| compound | space group | case | theory | remark | result |
|---|---|---|---|---|---|
| Cs3H2F | Immm, orthorhombic | - | DFT-LDA | doubtful | mean electron effective mass 0.83 m_e |
| ScAlSn intermetallic | Cmcm, orthorhombic | - | DFT (PBEsol) | - | phonon-limited resistivity at 300 K 28.8 μΩ cm |
| SnGeO3 | R3m | on the lattice of ZnGeO3 | rSCAN | - | computed band gap 0.67 eV |
| Ti2WIn intermetallic | P4/mmm, tetragonal | - | optB86b-vdW | - | density of states within about 0.2 eV of the Fermi level 0.674 states/eV per atom; mean Fermi velocity 3.311 10⁵ m/s |
| beta-Li3Sb | - | +2% (001) biaxial strain | PBEsol on HSE06 bands + SOC | doubtful: the differences between the cells may be largely numerical noise or rounding | hole mobility at 300 K (mean over directions) 99.36 cm²/(V s); hole mobility at 300 K (in the strained plane, on average) 100.5 cm²/(V s); hole mobility at 300 K (normal to the strained plane) 97.04 cm²/(V s) |
| CoSi (cobalt silicide) | Pnma, orthorhombic | - | DFT (PBEsol) | - | density of states within about 0.2 eV of the Fermi level 0.607 states/eV per atom |
| ordered Ba0.5Sr0.5TaNSe2 | I4mm, tetragonal | - | r²SCAN+rVV10 | - | formation energy -1.31 eV/atom |
| BiAsSe | C2/m, monoclinic | pressurized to 1.5 GPa | r²SCAN+D3(BJ) | - | lattice constant a 5.684 Å; lattice constant b 5.628 Å; lattice constant c 9.948 Å; density 7.574 g/cm³; mean distance to the nearest neighbour 2.682 Å; shortest distance from As to its first shell of neighbours 2.453 Å |
| NaGaPbO4 (sodium gallium lead oxide) | I-4, tetragonal | - | MACE-MPA-0 (machine-learned potential) | - | elastic constant C44 24.05 GPa; Poisson's ratio (Hill average) 0.320; longitudinal speed of sound in a polycrystal 3.726 km/s; transverse speed of sound in a polycrystal 1.916 km/s; elastic Debye temperature 245.5 K |
| NiIr7 intermetallic | Fm-3m, cubic | - | r2SCAN meta-GGA | - | lowest optical phonon at the zone centre (negative if imaginary) 99.84 cm⁻¹ |
| Ga6NPSb4 | Pmm2, orthorhombic | - | SOGGA | - | density of states within about 0.4 eV of the Fermi level 0.115 states/eV per atom |
| Sr2OPo | P4/nmm | - | DFT-LDA | - | lowest optical phonon at the zone centre (negative if imaginary) 39.84 cm⁻¹ |
| La2NiC2 (lanthanum nickel carbide) | I4/mmm, tetragonal | - | DFT (PBEsol) | - | density of states within about 0.2 eV of the Fermi level 1.058 states/eV per atom; shear modulus (Hill average) 35.40 GPa; Young's modulus (Hill average) 94.94 GPa; elastic constant C11 153.6 GPa; elastic constant C12 94.31 GPa; elastic constant C13 52.56 GPa |
| AcMgGeBr | R-3m, rhombohedral | pressurized to 1.5 GPa | r²SCAN+D3(BJ) | - | volume 29.3 Å³/atom |
| Cs2MgPbSeS3 | Cm | - | SevenNet-l3i5 (machine-learned potential) | - | transverse speed of sound in a polycrystal 1.190 km/s; elastic Debye temperature 123.2 K |
| orthorhombic PtSi | - | strained +4.5% in shear between [010] and [100] | r2SCAN meta-GGA | - | mean distance to the nearest neighbour 2.414 Å; shortest distance from Si to its first shell of neighbours 2.414 Å; longest distance from Si to its first shell of neighbours 2.886 Å |